Simulation summary

1. Pt5Ni4Cu (space group #123), (110) slab, 7.6 Å film: DFT (r2SCAN) average nearest-neighbor distance 2.572 Å, film thickness (nucleus to nucleus) 5.751 Å, shortest nearest-neighbor distance 2.558 Å
2. α-UB2C, (001) slab, 4.1 Å film: DFT (r2SCAN) average nearest-neighbor distance 1.713 Å, film thickness (nucleus to nucleus) 2.597 Å, shortest nearest-neighbor distance 1.470 Å
3. BaGa2Ge2 (space group Cmcm), (100) surface, 8.8 Å film: DFT (r2SCAN) average nearest-neighbor distance 2.658 Å, film thickness (nucleus to nucleus) 6.750 Å, shortest nearest-neighbor distance 2.417 Å
4. WMo4Se10 (space group #8), two-dimensional structure, 1 layer: r2SCAN+D3(BJ) average nearest-neighbor distance 2.526 Å, out-of-plane distance between the outermost atoms 3.322 Å, unit cell dimension a 3.304 Å, b-axis lattice constant 28.61 Å